Computed values

zincite (ZnO), Zn vacancy defect (Vac_Zn), charge +1, spin 3/2, about C3v symmetry, nucleus: Zn with 4 O at 1.94 to 2.00 Å, 2.0 Å from the atom with the most spin, mean of 6 alike
functional: HSE06 hybrid DFT
CQ(⁶⁷Zn): 17.0 MHz
quadrupolar asymmetry parameter ηQ: 0.30
Voronoi atomic spin population ρ: 0.005 electrons
s-orbital spin population in the atom's PAW sphere: -0.005 electrons
p contribution to the site's PAW-sphere spin magnetisation: -0.006 electrons
d-projected spin magnetization within the atom's PAW sphere: 0.016 electrons